DFT results

Compound, Symmetry, System, Functional, Remark, Result, experimental value
isolated Rh adatom at the A step of stepped Ru(0001) (square microfacet), -, -, GGA-PBEsol, -, distance to the nearest Ru atom at the step's foot 2.51 Å; atoms-in-molecules (Bader) charge at the step foot -0.19 e; absolute Hirshfeld spin moment at the foot of the step 0.00 μB, -
gaseous SiMe(OMe)⁻, -, "doublet, anion of: methoxo(methyl)silicon", ωB97X-D3(BJ), more diffuse functions might bind the anion more; the ion is at best metastable, Si–C distance (center to ligand) 1.943 Å; interatomic distance d(Si-O) 1.749 Å; bond angle ∠(C–Si–O) 94 deg, -
clean Si(111)-2×2 with adatoms, -, "reaction SnH4(g) → SnH3* + H* (dissociative adsorption; SnH3 goes to the Si adatom and H to the Si rest atom) at an adatom and the nearest rest atom (bare Si and bare Si), 1.54 nm² cell", r2SCAN+rVV10, -, "ZPE contribution to the surface reaction barrier Ea, referenced to the adsorbed reactant -0.04 eV; ΔE_ZPE of the TS with respect to the separated reactants -0.02 eV; ΔZPE_ads before reaction 0.02 eV", -
gallium arsenide, "F-43m, #216", "interstitial Na atom at an intrinsic stacking fault (ISF) on (111), charge +1", r2SCAN (VASP), not checked against measurements; uncertain by about 0.005 eV from the potential step across the fault, "minimum segregation energy over sites in the planar fault, for the side of the polar fault on which the defect has the lower energy, negative if bound to the fault -0.443 eV", -
wurtzite AlN doped with 33.3% Lu on the cation sites, -, "(0001) film at +3% biaxial strain, one quasi-random Al32Lu16N48 cell, uniform polarization reversal through the layered hexagonal structure", HSE06 on r2SCAN+rVV10 geometries, -, calculated band gap (at the transition state) 2.57 eV, -
wurtzite AlN doped with 33.3% Cr on the cation sites, -, "stress-free, one quasi-random Al32Cr16N48 cell", r2SCAN+rVV10, -, "V/N_cation 21.34 Å^3; axial ratio c/a 1.538; ū (cell-averaged internal parameter) 0.3931; total spin magnetic moment per cell, from a ferromagnetic starting configuration 48 μB", -
CaCl2-type platinum dioxide, -, -, optB88-vdW//rev-vdW-DF2, not checked against measurements, formation enthalpy -0.68 eV/atom, "PtO2 (phase not stated): formation enthalpy = -134 kJ/mol, or -0.464 eV/atom (298 K)"
thermal atomic layer deposition of CoAl on the Al/Co-terminated CoAl(110) surface using cobalt acetylacetonate (Co(acac)3) followed by AlI3 and then H2, -, "doses: 10 Pa for 2 s then 100 Pa for 10 s then 100 Pa for 10 s, with 5 s purges, acac: acetylacetonate", a mean-field microkinetic model on optB88-vdW//rev-vdW-DF2 (worse than guessing on published processes), "this model missed its lab check; the model has no sink for the precursor's carbon, so any that stays limits growth; no growth of CoAl, with solid Al2O3 favoured; that may be false, as this functional puts deposition too far uphill", net Al growth per cycle at 100 °C 0.00 atoms/nm²; net Co growth per cycle at 100 °C 0.00 atoms/nm²; net Al growth per cycle at 200 °C 0.00 atoms/nm²; net Co growth per cycle at 200 °C 0.00 atoms/nm²; net Al growth per cycle at 300 °C 0.00 atoms/nm²; net Co growth per cycle at 300 °C 0.00 atoms/nm², -
Si–N bond cleavage by aqueous OH⁻ in the silicon nitride cluster model Si(NHSiH3)2(OH)-NHSiH3, -, "3 further explicit waters, etchant at 1 mol/L, associative path", ωB97M-V/SMD//B3LYP-D4, this method missed its lab check; the change with temperature is unreliable; ωB97M-V's Si-N barriers are far below those from measured etch rates, Gibbs free energy barrier at 80 °C (largest rise from the reactants or any preceding minimum) 62.4 kJ mol⁻¹; log10 of the Eyring rate constant per bond (s⁻¹) at 80 °C and 1 M etchant 3.6, -
"one Na atom on suspended graphene with a tetravacancy of one C and its three nearest neighbours, mono-H-terminated at all 6 rim atoms", -, -, RPBE on r2SCAN+rVV10 geometries, not checked against measurements, activation energy for penetration of the sheet from the site where it lands 0.66 eV, -
"H at an interstitial site in low-density amorphous InGaZnO4, ρ = 5.24 g cm⁻³", -, "charge -1, with H bonded to In at 1.75 Å, and 2.59 Å from the nearest O", r²SCAN, a learned potential made the glass; this method's wavenumbers just missed their lab check, highest-frequency H vibrational mode (harmonic) 1718 cm^-1; Bader charge on H -0.36 e, -
SiI3CH3 on Si-terminated h-MoSi2(10-11), -, -, rev-vdW-DF2, -, adsorbate C–H bond length 1.10 Å; adsorbate C–Si bond length 1.86 Å; d_max(Si-I) within the adsorbate 2.49 Å, -
SiCl2SiCl3* dissociation to SiCl3* + SiCl2* on CoSi2(111)-Si, -, -, rev-vdW-DF2, not checked against measurements, reaction energy at infinite separation of the adsorbed species -0.72 eV, -
baddeleyite-type hafnium oxide, -, "P replacing Hf (P(Hf)), net spin 1 μB at charge 0 and 0 μB at charge -1", HSE, one charge is never the lowest (negative U); such values missed their lab check, full width at half maximum of the emission band at 0 K for electron capture at charge 0 0.63 eV, -
antiparallel bilayer of SnS2 on H-MoTe2 midway between AbA BaC and AbA CbA stacking, -, "sites lettered from the bottom, anions in capitals, strained to a common lattice", optB86b-vdW, "not checked against measurements; rough, as the gap is nearly or fully closed", potential step ΔV (upper minus lower vacuum) -230.9 mV, -
densified form of amorphous SiO2, -, "one NO molecule, at one cell's lowest site, centred 2.58 Å from the nearest atom of the undisturbed glass, closest contact N to O 2.68 Å", rev-vdW-DF2 on r2SCAN+rVV10 geometries, not checked against measurements; the glass is a bond-switching model; the search can miss sites where the gas takes an electron or reacts, incorporation energy relative to the isolated gas species (negative if bound) -0.07 eV, -